Computed values

Calculations on the 7 In atoms in non-crystalline In–Ga–Zn oxide with [In]:[Ga]:[Zn] = 1:3:6 (melt-quench model no. 8, without defects) with r2SCAN meta-GGA (remark: not checked against measurements; a learned potential made the glass) yield a mean initial-state In 1s binding-energy shift (of the 6 bonded to 5 O, relative to the mean of all) of 0.07 eV.
With r2SCAN meta-GGA, we obtain for the 12 In atoms in amorphous In-Ga-Zn oxide (In:Ga:Zn = 1:3:2) (defect-free, quenched sample 6) (remark: not checked against measurements; a learned potential made the glass) a mean initial-state In 1s binding-energy shift (of the 6 bonded to 5 O, relative to the mean of all) of 0.13 eV and a mean initial-state In 1s binding-energy shift (of the 6 bonded to 6 O, relative to the mean of all) of -0.13 eV.
Calculations on the 18 In atoms in In-Zn-O in the amorphous phase (In:Zn at. ratio 1:3) (melt-quench model no. 6, without defects) with r2SCAN meta-GGA (remark: not checked against measurements; a learned potential made the glass) yield a mean initial-state In 1s binding-energy shift (of the 9 bonded to 5 O, relative to the mean of all) of 0.05 eV and a mean initial-state In 1s binding-energy shift (of the 8 bonded to 6 O, relative to the mean of all) of -0.06 eV.